Computed values

crystal & symmetry & functional & m_e* in the ab plane [m0] & m_e* along c [m0] \\
\hline
BiCdCl6Tl & P-31c & r2SCAN+rVV10 & 1.1 & 1.1 \\